formula  symmetry  functional  remark  result
cobalt digermanide (CoGe2)  C2/m, no. 12  LAK  doubtful: it includes the strain energy of another functional's geometry  energy relative to the I4/mcm structure -18.84 meV/atom
HgSb2Te2Cl2  C2/m, no. 12  PBEsol  -  volume 29.1 Å³ per atom